rhombohedral InGa2O4F [R-3m, rhombohedral] was studied in DFT-HSE06, where its calculated E_gap equals 3.76 eV. Within DFT-r2SCAN, tetragonal Co2ZnGa [I4/mmm, tetragonal] is found to have a calculated E_gap of 0.00 eV. tetragonal Yb4SiTe2 [I-42d, tetragonal] was studied in DFT-HSE06, where its calculated E_gap equals 1.16 eV. monoclinic Nb4P2S21 [C2, monoclinic] was studied in DFT-HSE06, where its calculated E_gap equals 2.17 eV. Within r2SCAN+rVV10, orthorhombic C4N4S3 [Pbcn, orthorhombic] is found to have a calculated E_gap of 2.96 eV. tetragonal MgIn2SnAs4 [I-42m, tetragonal] was studied in r2SCAN+rVV10, where its calculated E_gap equals 0.64 eV. Ni3Pt5 [P-3m1] was studied in DFT-r2SCAN, where its calculated E_gap equals 0.00 eV. triclinic Sn7Nb12O44 [P-1, triclinic] was studied in DFT-r2SCAN, where its calculated E_gap equals 3.16 eV. Within DFT-r2SCAN, CuZn2Al [R3m] (no spin) is found to have a calculated E_gap of 0.00 eV. orthorhombic TaNi2Te2 [Pnma, orthorhombic] was studied in DFT-HSE06, where its calculated E_gap equals 0.00 eV. hexagonal SiN [P6_3/mmc, hexagonal] was studied in DFT-HSE06, where its calculated E_gap equals 2.18 eV. monoclinic LuHf2(CN2)N3 [C2/m, monoclinic] was studied in DFT-r2SCAN, where its calculated E_gap equals 1.93 eV.